{"compound": "α-cristobalite SiO2(101) with 4.9 single silanols per nm²", "system": "reaction O-H* + GeCl4 + pyridine → O-GeCl3* + pyridine·HCl (first ligand exchange), 1.63 nm² cell", "method": "r2SCAN+rVV10", "remark": "this method missed its lab check on barriers", "activation barrier (from the adsorbed state) [eV]": 0.50, "transition-state energy (relative to the separated reactants) [eV]": -0.90, "reverse barrier (from an intermediate) [eV]": 0.88, "overall barrier (largest rise from any state to a later one, desorption included) [eV]": 1.44}